Simulation summary

Calculations on a (11-20) slab of SnSiC2 (space group P63mc) (5.0 Å film) with RPBE yield an IP of 4.4 eV. Calculations on Y2O2BrCl (space group P4mm) with SevenNet-0 (machine-learned potential) yield a V/N of 23 A^3/atom. Calculations on a (11-20) slab of MoRu (space group P-6m2) (8.2 Å film) with GGA-PBE yield a vacuum work function of 4.3 eV. With SevenNet-0 (machine-learned potential), we obtain for a neutral F interstitial in ScAlN2 (space group R3m) (28-atom cell, from the pure elements) a ΔEf of -1.9 eV. Calculations on substitutional In on the Si site (In(Si)) (site 2 of 2) in HfZrSi2O8 (space group I-4m2) (1 in 6) with GGA-PBEsol (remark: doubtful: the moment doesn't fit the electron count, so bands are partly filled on this k-mesh) yield a total magnetization of the cell of 0.556 μ_B and a highest spin magnetic moment among all atomic sites of 0.055 μ_B. With GGA-PBE, we obtain for InAlSb2 (space group R3m) a theoretical energy of the lowest unoccupied state relative to the highest occupied state of 0.195 eV and a theoretical largest spacing between adjacent energy levels near the Fermi level of 0.202 eV. Calculations on a neutral Na vacancy (V(Na)) (site 2 of 4) in Na6AuCuO4 (space group Cmmm) (48-atom cell) with r²SCAN yield a total magnetization of the cell of 1 μ_B and a highest spin magnetic moment among all atomic sites of 0.153 μ_B. Calculations on N substituting for O in CuO (space group P42/mmc) (1 in 16) with MACE-MPA-0 (machine-learned potential) yield a substitutional energy of 2.9 eV. With PBE+D3, we obtain for a neutral Se vacancy in cubic Na3SbSe4 (space group I-43m) (32-atom cell, from the pure elements) (remark: doubtful: it includes the strain energy of another functional's geometry) a ΔEf of 0.6 eV. With GGA-PBEsol, we obtain for neutral Nb on the Ti site (Nb(Ti)) (next to 12 Co, 2 Nb and 2 Ti) in Ti2NbCo8Al (space group Pmm2) (24-atom cell) a N(E) within ~0.4 eV of EF of 1.369 states/eV per atom, a spin polarization near the Fermi level of -10.27 % and a highest spin magnetic moment among all atomic sites of 0.297 μ_B. Calculations on tetragonal ZrO2 with HSEsol yield a theoretical bandgap energy of 5.6 eV. Measurements on ZrO2 (P42/nmc) find a band gap of 5.8 eV (tetragonal). Calculations on BaCaSn2O6 (space group Fm-3m) with SevenNet-0 (machine-learned potential) yield a bulk modulus B0 of 140 GPa. Calculations on a (11-20) slab of SnGe (space group P63mc) (6.5 Å film, hydrogen-capped) with GGA-PBEsol yield a CBM depth below vacuum of 3.3 eV. Calculations on TaRu2Al (space group P4/mmm) with GGA-PBEsol yield a heat of formation of -0.7 eV per atom. Calculations on a (001) slab of InBi (space group P4/nmm) (5.0 Å film) with GGA-PBE yield a specific surface energy of 0.2 J/m^2. Calculations on LuY (space group R-3m) with MACE-MPA-0 (machine-learned potential) yield a V/N of 31 A^3/atom. Calculations on substitutional P on the Te site (P(Te)) in a sheet of HfTe2 (1 in 24) with GGA-PBE yield a cell length a of 3.968 angstrom, a separation of the outermost nuclei along the surface normal of 3.593 angstrom, an average distance from the dopant site to its 3 nearest neighbors of 2.516 angstrom and a change in the in-plane area per atom of -0.763 %. Calculations on a (11-20) slab of SrCaSTe (space group R3m) (11.0 Å film) with GGA-PBE yield an IP of 4.2 eV. With WC, we obtain for a neutral O vacancy (V(O)) in layered LiCoO2 (28-atom cell, from the pure elements) (remark: doubtful: it includes the strain energy of another functional's geometry) a ΔEf of 3.4 eV. Calculations on SnSi2Ge3 (space group Imm2) with HSE06@PBE yield a theoretical bandgap energy of 0.8 eV. Calculations on a neutral Cd vacancy (V(Cd)) (site 5 of 5) in Mg3Cd5Se2Te6 (space group R3m) (48-atom cell) with DFT-LDA yield a theoretical largest spacing between adjacent energy levels near the Fermi level of 0.949 eV and a theoretical energy of the lowest unoccupied state relative to the highest occupied state of 0.000 eV. Calculations on a (110) slab of B1 MgS (3.7 Å film) with PBEsol+D3(BJ) yield an IP of 5.3 eV. Calculations on corundum-type In2O3 with PBEsol+D3 yield a theoretical minimum direct energy gap of 1.070 eV. Measurements on In2O3 (Ia-3) find a band gap of 2.6 eV. With vdW-DF-C09, we obtain for LaTaO4 (space group C2/c) a theoretical largest spacing between adjacent energy levels near the Fermi level of 3.921 eV and a theoretical energy of the lowest unoccupied state relative to the highest occupied state of 3.921 eV.